Computed values

With r2SCAN, we obtain for tetragonal PtNi2CuRu4 (space group P4mm) a D(E) averaged from about 0.4 eV below to about 0.4 eV above E_F of 1.205 states/eV per atom.
Calculations on the neutral copper interstitial in cubic Ba2TiSnO6 (space group Fm-3m) (calculated in a cell of 30 atoms) with HSE03 yield a calculated largest E_g near the Fermi energy of 2.396 eV, a calculated gap between the highest occupied and lowest unoccupied levels of 0.000 eV and a highest spin moment of any atom of 0.458 Bohr magnetons.
Calculations on a neutral vacancy on the oxygen sublattice in tetragonal Sr7Bi3O2 (space group I4/mmm) (calculated in a cell of 24 atoms) with r2SCAN yield a D(E) averaged from about 0.4 eV below to about 0.4 eV above E_F of 0.511 states/eV per atom.
With PET-MAD-S 1.6 (machine-learned potential), we obtain for a neutral vacancy on the barium sublattice (11-fold site) in trigonal Ba2Ag (space group P31m) (Ba-rich environment, 27 atoms per supercell) a formation energy of 1.04 eV.
With r2SCAN, we obtain for the (101) surface of YHfNi (space group P4/nmm) (14.6 Å film) a workfunction of 2.81 eV.
With r2SCAN-L, we obtain for a thin (101)-oriented layer of TiAg (thickness ≈ 14 Å, Au substituted for the outermost Ag) a D(E) averaged from about 0.2 eV below to about 0.2 eV above E_F of 0.731 states/eV per atom.
With PBEsol, we obtain for rhombohedral CsRbInBiI6 (space group R3) a polycrystalline shear wave velocity of 0.970 km/s and an elastic-constant Debye temperature T_D of 89.98 K.
With HSE06, we obtain for the (100) surface plane of orthorhombic HfAu4Ga (space group Cmmm) (9.8 Å thick) a D(E) averaged from about 0.2 eV below to about 0.2 eV above E_F of 0.332 states/eV per atom.
With N12, we obtain for the (010) surface of TiMo8 (space group C2/m) (8.8 Å film) a D(E) averaged from about 0.2 eV below to about 0.2 eV above E_F of 0.908 states/eV per atom.
Calculations on the (101) surface of Zr4NiCu (space group P4/mcc) (6.0 Å film) with HISS+SOC yield a calculated energy band gap of 0.00 eV.
Calculations on a zirconium atom occupying an aluminum lattice site in chalcopyrite CuAlS2 (sublattice concentration 1/10) with r2SCAN+D3(BJ) yield a total magnetization of the cell of 1 Bohr magnetons and a highest spin moment of any atom of 0.542 Bohr magnetons.
Calculations on a neutral vacancy on the tellurium sublattice (next to 4 Tl and 2 Zr) in monoclinic Tl4ZrTe4 (space group C2/m) (27-atom simulation cell, with respect to the elemental phases) with r2SCAN+rVV10 yield a formation energy of 2.41 eV.